1. a Si vacancy near the interface of SiO2 on Si(001) (model 3), 4.8 Å into the Si from interface 2, at a site bonded to 4 Si: HISS (remark: one site in one model; a nearby site is lower; a lower state of another sort isn't counted; not converged with the cell's size; the same calculation in HSE06 missed its lab check) E_t − E_v (+1/0), Si 0.26 eV